According to ωB97M-V//ωB97X-D3(BJ), the gas-phase ion-pair formation e⁻ + GeH2Et → GeH2⁻ + C2H5⁺ + e⁻ (remark: not checked against measurements) has a thermodynamic energy threshold E_thr at 0 K of 8.91 eV.

According to PBE0-D3(BJ)//ωB97X-D3(BJ), the gas-phase dissociative ionization e⁻ + GaEt2 → GaEt⁺ + C2H5 + 2 e⁻ (remark: not checked against measurements) has a thermodynamic energy threshold E_thr at 0 K of 8.53 eV.

At the r2SCAN-D4//ωB97X-D3(BJ) level, the NH⁺ + Br + 2e⁻ channel in electron ionization of gaseous NHBr (remark: not checked against measurements; a ground state's spin is unsure) shows a thermodynamic energy threshold E_thr at 0 K of 15.93 eV.

According to CCSD(T)//ωB97X-D3(BJ), the gas-phase dissociative electron attachment e⁻ + W(O)H → WO⁻ + H (remark: not checked against measurements; some of this molecule's thresholds have a large triples correction) has a thermodynamic energy threshold E_thr at 0 K of 1.64 eV.

At the r2SCAN-D4//ωB97X-D3(BJ) level, dissociative electron capture by gaseous (COF)2 to form atomic fluorine and OCFCO⁻ (a loose cluster of fragments) (parent molecule: oxalyl fluoride) (remark: not checked against measurements) shows a thermodynamic energy threshold E_thr at 0 K of 2.98 eV.

According to ωB97M-V//ωB97X-D3(BJ), the reaction CdH2(g) + e⁻ → CdH(g) + H⁻(g) (remark: not checked against measurements) has a thermodynamic energy threshold E_thr at 0 K of 2.36 eV.

At the B2GP-PLYP-D3(BJ)//ωB97X-D3(BJ) level, the gas-phase dissociative ionization e⁻ + OsF2 → OsF⁺ + F + 2 e⁻ (remark: not checked against measurements) shows a thermodynamic energy threshold E_thr at 0 K of 14.07 eV.

According to CCSD(T)//ωB97X-D3(BJ), the gas-phase dissociative ionization e⁻ + TaF3Cl → TaF2Cl + F⁺ + 2 e⁻ (remark: not checked against measurements) has a thermodynamic energy threshold E_thr at 0 K of 23.00 eV.

According to B2GP-PLYP-D3(BJ)//ωB97X-D3(BJ), the gas-phase dissociative ionization e⁻ + SnF4(PMe3) → SnF4⁺ + PMe3 + 2 e⁻ (remark: not checked against measurements) has a thermodynamic energy threshold E_thr at 0 K of 15.74 eV.

According to PBE0-D3(BJ)//ωB97X-D3(BJ), the gas-phase ion-pair formation e⁻ + Ir(MeCp)(C2H4)2 → Ir(C2H4)2⁺ + MeCp⁻ + e⁻ (remark: not checked against measurements; a ground state's spin is unsure) has a thermodynamic energy threshold E_thr at 0 K of 9.62 eV.

At the PBE0-D3(BJ)//ωB97X-D3(BJ) level, Cl⁻ formation from gaseous PCl2 by electron-induced ion-pair dissociation, leaving PCl⁺ (remark: not checked against measurements) shows a thermodynamic energy threshold E_thr at 0 K of 9.12 eV.

According to B2GP-PLYP-D3(BJ)//ωB97X-D3(BJ), the gas-phase DEA reaction WO2H2 + e⁻ → W(O)H2⁻ + O (remark: not checked against measurements; a ground state's spin is unsure) has a thermodynamic energy threshold E_thr at 0 K of 6.41 eV.

According to B2GP-PLYP-D3(BJ)//ωB97X-D3(BJ), the gas-phase dissociative electron attachment e⁻ + nPr → CH3CH2CH⁻ + H (parent molecule: propyl radical) (remark: not checked against measurements) has a thermodynamic energy threshold E_thr at 0 K of 4.10 eV.

According to ωB97M-V//ωB97X-D3(BJ), the gas-phase dissociative ionization e⁻ + SiPh(OMe)3 → SiPh(OMe)2 + OCH3⁺ (rearranged) + 2 e⁻ (remark: not checked against measurements) has a thermodynamic energy threshold E_thr at 0 K of 12.47 eV.

At the r2SCAN-D4//ωB97X-D3(BJ) level, dissociative electron attachment to gas-phase PH2(SH) forming SH⁻ and PH2 (remark: not checked against measurements) shows a thermodynamic energy threshold E_thr at 0 K of 0.49 eV.

According to r2SCAN-D4//ωB97X-D3(BJ), the Sb⁺ + H + 2e⁻ channel of gas-phase SbH electron ionization (remark: not checked against measurements; an atom's spin-orbit lowering may be too small) has a thermodynamic energy threshold E_thr at 0 K of 11.40 eV.

According to B2GP-PLYP-D3(BJ)//ωB97X-D3(BJ), the gas-phase dissociative electron attachment e⁻ + ZrCl3(OSiH3) → ZrCl2(OSiH3)⁻ + Cl (remark: not checked against measurements) has a thermodynamic energy threshold E_thr at 0 K of 3.90 eV.

At the r2SCAN-D4//ωB97X-D3(BJ) level, the CH2⁻ + SH channel of dissociative attachment to CH2SH in the gas phase (parent molecule: sulfanylmethyl radical) (remark: not checked against measurements) shows a thermodynamic energy threshold E_thr at 0 K of 3.21 eV.

At the r2SCAN-D4//ωB97X-D3(BJ) level, the gas-phase dissociative ionization e⁻ + Mg(NH2)(OtBu) → Mg(NH2)⁺ + OtBu + 2 e⁻ (remark: not checked against measurements) shows a thermodynamic energy threshold E_thr at 0 K of 11.11 eV.

At the ωB97M-V//ωB97X-D3(BJ) level, the gas-phase DEA reaction CHBr + e⁻ → CH⁻ + Br (remark: not checked against measurements; a ground state's spin is unsure) shows a thermodynamic energy threshold E_thr at 0 K of 2.07 eV.

According to PBE0-D3(BJ)//ωB97X-D3(BJ), the gas-phase dissociative ionization e⁻ + GaCl3(SMe2) → GaCl2(SMe2)⁺ + Cl + 2 e⁻ (remark: not checked against measurements) has a thermodynamic energy threshold E_thr at 0 K of 10.81 eV.

According to B2GP-PLYP-D3(BJ)//ωB97X-D3(BJ), the gas-phase dissociative electron attachment e⁻ + InMe(NEt2) → In(NEt2) + CH3⁻ (remark: not checked against measurements) has a thermodynamic energy threshold E_thr at 0 K of 0.69 eV.

According to B2GP-PLYP-D3(BJ)//ωB97X-D3(BJ), the gas-phase dissociative ionization e⁻ + Ti(NMe2)2(OH)2 → Ti(NMe2)(OH)2⁺ + NMe2 + 2 e⁻ (remark: not checked against measurements) has a thermodynamic energy threshold E_thr at 0 K of 9.59 eV.

According to PBE0-D3(BJ)//ωB97X-D3(BJ), the reaction CoI3(g) + e⁻ → CoI2(g) + I⁻(g) (remark: not checked against measurements) has a thermodynamic energy threshold E_thr at 0 K of -1.95 eV.